Simulation summary

- YSiSe$_{3}$ (P2$_{1}$/c, monoclinic): DFT (r2SCAN) volume 25 Å³ per atom
- Sr2CoReO6 (P21/c): hybrid DFT (HSE06) sizes of the largest moments within atomic spheres (Co) 2.62 μB, sizes of the largest moments within atomic spheres (Re) 0.42 μB
- C$_{18}$H$_{12}$CrF$_{6}$ (P$\bar{1}$, triclinic): r²SCAN+rVV10 mean Bader charge (Cr) 1.07 e, mean Bader charge (C) 0.12 e, mean Bader charge (H) 0.06 e, mean Bader charge (F) -0.67 e
- Rb6SrBr8 (R-3): hybrid DFT (HSE06) calculated least direct gap 5.35 eV, calculated band gap with spin-orbit coupling 5.19 eV, calculated least direct gap with spin-orbit coupling 5.19 eV
- TlNbF$_{6}$ (Fm$\bar{3}$m, cubic): DFT (r2SCAN) energy above hull 32 meV/atom, cohesive energy 4.79 eV/atom, density 3.26 g/cm³, formation energy with spin-orbit coupling -3.042 eV/atom
- Sc$_{2}$ZrB$_{6}$ (P6/mmm, hexagonal): DFT (r2SCAN) formation energy -1.0 eV per atom
- KSrGeCl$_{5}$ (C2/c, monoclinic): r²SCAN with spin–orbit coupling valence spin splitting 0.00 meV, valence spin splitting coefficient α 0.00 eV Å, conduction spin splitting 0.00 meV, conduction spin splitting coefficient α 0.00 eV Å
- PdPt$_{4}$Cu (P4/mmm, tetragonal): DFT (r2SCAN) calculated band gap 0.0 eV
- LaAg$_{2}$Al$_{5}$ (Immm, orthorhombic): DFT (r2SCAN) resistivity times mean free path along worst axis 24.3 ×10⁻¹⁶ Ω m²
- CaTaNbO$_{6}$ (P$\bar{3}$1c, trigonal): r²SCAN with spin–orbit coupling valence spin splitting 0.00 meV, valence spin splitting coefficient α 0.00 eV Å, conduction spin splitting 0.00 meV, conduction spin splitting coefficient α 0.00 eV Å
- Cs2WBr2Cl4 (I4/mmm): r²SCAN+U+rVV10 largest spin moment within a sphere 1.26 μB
- ScPdZn (P$\bar{6}$2m, hexagonal): DFT (r2SCAN) field gradient Vzz (Sc) 0.93 ×10²¹ V/m², field gradient's asymmetry (Sc) 0.44, quadrupole coupling size (Sc) 4.92 MHz, highest NQR line (Sc) 1.03 MHz, field gradient Vzz (Zn) 1.70 ×10²¹ V/m², field gradient's asymmetry (Zn) 0.11
- Ni$_{3}$GeSe$_{2}$S$_{2}$ (C2, monoclinic): DFT (r2SCAN) nearest neighbours (Ni–S) 2.19 Å, nearest neighbours (Ge–S) 2.29 Å, nearest neighbours (Ni–Se) 2.37 Å
- Sc8CTe3S3 (R-3m): DFT (r2SCAN) states at Fermi level with spin-orbit coupling 0.47 per eV per atom
- Rb$_{2}$NbSe$_{3}$ (P$\bar{1}$, triclinic): r²SCAN+rVV10 formation energy -1.3 eV per atom
- MgNi$_{2}$Cu$_{3}$ (P6/mmm, hexagonal): DFT (r2SCAN) nearest neighbours (Cu–Cu) 2.37 Å, nearest neighbours (Ni–Cu) 2.43 Å, nearest neighbours (Mg–Ni) 2.73 Å